Simulation summary

crystal & symmetry & system & theory & remark & result \\
\hline
ReMo2TiS8 & P3m1 & (0001) plane strained biaxially by +3%, remaining dimensions unchanged & PBE+D3(BJ) & doubtful & N(E) within ~0.4 eV of EF 0.292 states/eV per atom; spin polarisation near the Fermi level 5.67 % \\
ordered Hf0.5Zr0.5NbO4 & Pmm2 & (001)-plane biaxial strain: +1.5% & r2SCAN & doubtful: the average over energy may be far from the value at the Fermi level itself, and can even change the other way & N(E) within ~0.4 eV of EF 0.499 states/eV per atom \\
NbTaC & P3m1 & P3m1 atomic arrangement with 33% mixed pairs & PBE & - & N(E) within ~0.4 eV of EF 0.375 states/eV per atom \\
MnCdMgO3 & P3m1 & - & PBEsol & - & N(E) within ~0.4 eV of EF 0.102 states/eV per atom; spin polarisation near the Fermi level 56.38 %; maximum spin magnetic moment on a single atom 4.311 μB \\
ReCoP & Pnma & - & PBE & - & N(E) within ~0.4 eV of EF 0.815 states/eV per atom \\
Nb2HfPb3O9 & Cmmm & - & WC & - & N(E) within ~0.4 eV of EF 0.310 states/eV per atom \\
NbW3S2Se6 & Cm & - & PBE+D3(BJ) & doubtful: the average over energy may be far from the value at the Fermi level itself, and can even change the other way & N(E) within ~0.4 eV of EF 0.270 states/eV per atom \\
ordered Ta0.5Nb0.5B & Cc & - & PW91 & - & N(E) within ~0.4 eV of EF 0.220 states/eV per atom \\
Ir3Cu4Al5 & Cmm2 & - & PBE & - & N(E) within ~0.4 eV of EF 0.388 states/eV per atom \\
WHfN2 & P-6 & (0001)-plane biaxial strain: -0.75% & PBE & - & N(E) within ~0.4 eV of EF 0.156 states/eV per atom; E_strained − E_unstrained 2.577 meV per atom; mean biaxial stress (tension positive) -4.671 GPa \\
ZrPt3Se5Te3 & P3m1 & +2% biaxial strain in the (0001) plane & PBE & - & N(E) within ~0.4 eV of EF 0.340 states/eV per atom \\
TiW3Se5Te3 & P3m1 & - & LAK & - & N(E) within ~0.4 eV of EF 0.244 states/eV per atom \\